{"formula": "gaseous MnMe(CO)3", "case": "name: tricarbonyl(methyl)manganese", "xc": "ωB97M-V//ωB97X-D3(BJ)", "remark": "not checked against measurements; far from the other functionals; a ground state's spin is unsure", "adiabatic ionization potential [eV]": 6.37}
{"formula": "NH2/NH-terminated amorphous Si3N4 (4.3 NH2/nm², 4.3 NH/nm²)", "case": "reaction [C5HF6O2]* + RuO4 → [C5HF6O2]O2RuO2* at a full inhibitor layer of hexafluoroacetylacetone (enol) (bound by Hhfac + NH2* → C5HO2F6* + NH3; 1.7 per nm²), 1.16 nm² cell, gas at 10 Pa", "xc": "transition-state theory on rev-vdW-DF2//r²SCAN+rVV10", "remark": "not checked against measurements; its edge-sharing tetrahedra may be unusually reactive; its electronic state is in doubt; one patch of a glass that a learned potential made; the slab has a lower form; with estimated vibrations", "log10(k_rev/s⁻¹) at 250 °C": 4.0}
{"formula": "amorphous HfO2 surface with an OH density of 6.7 nm⁻²", "case": "methoxo(methyl)bis(methylcyclopentadienyl)hafnium adsorbed on a full inhibitor layer of trimethoxy(propyl)silane (bound by Si(nPr)(OMe)3 + H* → SiC5H13O2* + CH4O; 2.5 per nm²), less one molecule per cell,, 1.19 nm² cell", "xc": "r²SCAN+rVV10", "remark": "not checked against measurements; one patch of a glass that a learned potential made", "ΔE_ads for the molecularly adsorbed state (negative = stable) [eV]": -1.11}
{"formula": "a vacancy of W beside an adatom of H in free-standing monolayer 2H-WSe2", "xc": "dielectric-dependent range-separated hybrid r²SCAN", "remark": "such values missed their lab check", "trap level E_t − E_v (+/0) [eV]": 0.50, "donor ionization energy (+/0) [eV]": 2.08, "ε(+1/0) vs. vacuum [eV]": -5.27, "acceptor ionization energy (0/-) [eV]": 1.40, "trap depth E_c − E_t (0/-) [eV]": 1.18, "ε(0/-1) vs. vacuum [eV]": -4.37}
{"formula": "gas-phase reaction BH2N(C(CH3)(NCH(CH3)2))(CH(CH3)2) → BH2N(C(CH3)(NCHCH3))(CH(CH3)2) + CH3", "xc": "r²SCAN+rVV10//PBE0-D3(BJ)", "remark": "not checked against measurements", "enthalpy of reaction at 298 K [kJ/mol]": 283.3}
{"formula": "amorphous Al2O3 surface with an OH density of 7.2 nm⁻²", "case": "reaction Mo(CO)6 → Mo(CO)5* + CO at a full inhibitor layer of isopropanol (bound by iPrOH + OH* → C3H7O* + H2O; 3.6 per nm²), 1.11 nm² cell", "xc": "optB88-vdW//r²SCAN+rVV10", "remark": "not checked against measurements; a surface atom is drawn up, over an unknown barrier; from a constrained structure, not a true saddle; one patch of a glass that a learned potential made; the slab has a lower form", "transition-state level, with the zero of energy at the separated reactants [eV]": 3.69, "barrier height measured from the adsorbed state [eV]": 4.30}
{"formula": "amorphous SiBCN with 8 at.% H (Si28B24N54C8H10 model)", "case": "reaction Si-N + H2 → Si-H + H-N of one molecule with one Si-N bond, at one 1.77 Å bond picked as typical, with the attacked Si bonded to 4 N, and the leaving N to 1 B and 2 Si at angles of 110° and 130° to the bond", "xc": "r²SCAN+rVV10", "remark": "this method missed its lab check on reaction energies; the glass is a bond-switching model; other bonds change too; this glass's gap and easiest reactions may be those of defects; the attacked bond doesn't fully break", "ΔG_r (T = 25 °C, p_i = 1 bar for every gas) [eV]": 1.73, "ΔG_r (T = 400 °C, p_i = 1 bar for every gas) [eV]": 2.26, "ΔG_r (T = 900 °C, p_i = 1 bar for every gas) [eV]": 2.99}
{"formula": "diamond cubic Si", "case": "H_i–Fe_i center, charge +1, spin 1, about Cs symmetry, nucleus: Fe with 9 Si at 2.30 to 2.83 Å, part of the defect and with the most spin", "xc": "PBEsol on HSE06 geometries", "Voronoi atomic spin population ρ [electrons]": 1.750}
{"formula": "the reaction CH3Br* → CH3* + Br* on Si-terminated TaSi2(10-12)", "xc": "harmonic transition-state theory on RPBE//rev-vdW-DF2", "log10 of the reverse reaction rate per site in s⁻¹ at unit coverages and 300 °C": -8.9, "log10 of the probability of reaction per surface impingement from the gas at 300 °C": -13.0}
{"formula": "gallium zinc oxide (amorphous, 1 Ga per 5 Zn)", "case": "Ga atom (bonded to 4 O at 1.82 to 1.91 Å), defect-free, quenched sample 1", "xc": "r²SCAN with semicore states", "remark": "such values missed their lab check; a learned potential made the glass", "⁷¹Ga quadrupolar coupling constant C_Q [MHz]": 19.8}
{"formula": "indium zinc oxide (amorphous, 1 In per 1 Zn)", "case": "H atom (neighbours Zn at 1.72 Å (which has 4 O), Zn at 1.78 Å (4 O), In at 2.43 Å (5 O); nearest O at 2.49 and 2.52 Å) at interstitial H (charge 0; as H on metal; nearest metals Zn at 1.7 Å, Zn at 1.8 Å, In at 2.4 Å, Zn at 3.2 Å and In at 3.3 Å)", "xc": "HSE06 on r²SCAN geometries", "remark": "a learned potential made the glass; the structure isn't a minimum in HSE06; this form is never the stable one in HSE06", "s-channel spin population in the atom's projector augmented-wave sphere [electrons]": 0.161}
{"formula": "amorphous In-Zn oxide (In:Zn = 1:3)", "case": "O atom (neighbours Zn at 1.96 Å (which has 3 O), Zn at 1.98 Å (4 O), Zn at 2.05 Å (4 O), Zn at 2.18 Å (4 O); 2.46 Å from the defect) at an O vacancy (charge +1; the missing O was bonded to 4 Zn; nearest metals Zn at 1.9 Å, Zn at 2.1 Å, Zn at 2.3 Å, Zn at 2.4 Å and Zn at 3.4 Å)", "xc": "r2SCAN", "remark": "not checked against measurements; a learned potential made the glass; the structure isn't a minimum in HSE06; it may ionize in a larger cell; this form is never the stable one in HSE06", "isotropic ¹⁷O hyperfine constant a_iso [MHz]": -69.6, "smallest-magnitude ¹⁷O A-tensor principal component [MHz]": -61.9, "¹⁷O HFC tensor principal value of intermediate magnitude [MHz]": -62.5, "¹⁷O HFC tensor principal value of greatest magnitude [MHz]": -84.2}
{"formula": "surface reaction CH2C(CH)CH2* + O* ⟶ CH2C(C)CH2* + OH* on the Ru(10-11) slab", "xc": "rev-vdW-DF2", "remark": "not checked against measurements", "reaction energy at infinite separation of the adsorbed species [eV]": 0.04}
{"formula": "gaseous SiFCl2", "case": "name: dichlorofluorosilyl radical", "xc": "B2GP-PLYP-D3(BJ)//ωB97X-D3(BJ)", "remark": "not checked against measurements", "IE_v [eV]": 9.51, "vertical EA [eV]": 1.73, "anion VDE [eV]": 3.60}
{"formula": "amorphous 1:4:1 indium-gallium-zinc oxide", "case": "O atom (bonded to 1 In and 2 Ga; 1.68 Å from the defect) at interstitial H (charge -1; as a hydroxyl; nearest metals Ga at 2.4 Å, Ga at 2.5 Å, In at 2.6 Å, Ga at 2.7 Å and In at 2.9 Å)", "xc": "LAK on r²SCAN geometries", "remark": "such values missed their lab check; a learned potential made the glass; metals trap two of the electrons, and in HSE06 such forms are almost never as stable as charge +1; includes a lasting rearrangement of the glass", "NQCC C_Q for ¹⁷O [MHz]": 5.10}
{"formula": "MoS2 (4 layers, stacked AbA BcB CaC AbA)", "case": "sites lettered from the bottom, anions in capitals, in an applied vertical field D/ε0, positive upward, atoms held fixed, steps are vacuum above minus below, without the applied field's own drop", "xc": "r²SCAN+rVV10", "remark": "not checked against measurements", "step in electrostatic potential at an applied E-field of -2 V nm⁻¹ [mV]": -4280.0, "step in electrostatic potential at an applied E-field of -1 V nm⁻¹ [mV]": -2223.2, "step in electrostatic potential at an applied E-field of -0.4 V nm⁻¹ [mV]": -989.5, "step in electrostatic potential at an applied E-field of 0 V nm⁻¹ [mV]": -166.9, "step in electrostatic potential at an applied E-field of 0.4 V nm⁻¹ [mV]": 655.6, "step in electrostatic potential at an applied E-field of 1 V nm⁻¹ [mV]": 1889.2}
{"formula": "reaction Mo((CH3)3CNH2)((CH3)3CN)(NH2)* → Mo((CH3)3CN)(NH2)* + (CH3)3CNH2* on Mo/N-terminated β-Mo2N(001)", "xc": "optB88-vdW//rev-vdW-DF2", "remark": "the same calculation in rev-vdW-DF2 missed its lab check; the saddle is mainly another motion than the bond's breaking", "forward activation barrier from the adsorbed reactant [eV]": 0.54}
{"formula": "amorphous In-Ga-Zn oxide (In:Ga:Zn = 2:1:2)", "case": "O atom (bonded to 3 In; to 3 In and 1 Ga without the defect; 3.45 Å from the defect) at an O vacancy (charge 0; the missing O was bonded to 3 In and 1 Ga; nearest metals Ga at 1.8 Å, In at 2.0 Å, In at 2.4 Å, In at 2.5 Å and Ga at 3.5 Å)", "xc": "r2SCAN", "remark": "not checked against measurements; a learned potential made the glass; with the core hole its sign may differ", "initial-state contribution to the O 1s binding energy shift from the average over O atoms in the defect-free film [eV]": -0.51, "O 1s binding energy shift in the initial-state approximation, relative to the same atom without the defect [eV]": -0.50}
{"formula": "gas-phase ion-pair formation e⁻ + ZrCl3(OSiMe3) → ZrCl2(OSiMe3)⁺ (rearranged) + Cl⁻ + e⁻", "xc": "r²SCAN-D4//ωB97X-D3(BJ)", "remark": "not checked against measurements", "thermochemical onset at 0 K [eV]": 8.09}
{"formula": "acidic In–N hydrolysis (cluster: InCl2(H2O)-NH2, model for: InN, etchant: aq. H3O⁺)", "case": "3 further explicit waters, etchant at 1 mol/L, hydrolysis", "xc": "LC-ωPBE-D3(BJ)/SMD//B3LYP-D4", "remark": "this method missed its lab check; the change with temperature is unreliable; the metal has fewer neighbors than in many solids, so may react far more easily than its film; the metal may hold too few waters; ωB97M-V's barriers on metals are below measured ones", "log10 of the Eyring rate constant per bond (s⁻¹) at 80 °C and 1 M etchant": 3.4, "log10 of the Eyring rate constant per bond (s⁻¹) at 160 °C and 1 M etchant": 5.1}
{"formula": "gas-phase electron-impact dissociative ionization BFCl2 + e⁻ → F⁺ + BCl2 + 2e⁻", "xc": "B2GP-PLYP-D3(BJ)//ωB97X-D3(BJ)", "remark": "not checked against measurements", "thermochemical onset at 0 K [eV]": 24.40}
{"formula": "dissociative electron attachment to gas-phase (CH2SiH3)2 forming SiH3⁻ and SiH3CH2CH2", "case": "parent molecule: 1,4-disilabutane", "xc": "ωB97M-V//ωB97X-D3(BJ)", "remark": "not checked against measurements", "thermochemical onset at 0 K [eV]": 2.10}
{"formula": "α-cristobalite SiO2(101) terminated by 4.9 non-geminal single silanol groups per nm²", "case": "reaction Hf-O-H* + SiMe3(NMe2) → Hf-O-SiMe3* + HNMe2 (next cycle's ligand exchange; following O-H* + HfCl4 → O-HfCl3* + HCl and then O-HfCl3* + H2O → O-HfCl2(OH)* + HCl and then O-HfCl2(OH)* + H2O → O-HfCl(OH)2* + HCl and then O-HfCl(OH)2* + H2O → O-Hf(OH)3* + HCl; the grafted Hf is bonded to one O and one OH of the surface), 1.63 nm² cell", "xc": "r²SCAN+rVV10", "new Si-O bond length in the product [Å]": 1.66}
{"formula": "SiCl3OC(CH3)(CHC(CH3)(O))_ad → acac_ad + SiCl3_ad on RuSi(110) (CsCl prototype, Ru/Si termination)", "case": "acac: acetylacetonate", "xc": "harmonic transition-state theory on RPBE//rev-vdW-DF2", "remark": "DFT didn't follow the whole path", "log10 of the reverse reaction rate per site in s⁻¹ at unit coverages and 300 °C": -4.8, "log10 of the probability of reaction per surface impingement from the gas at 300 °C": -24.4}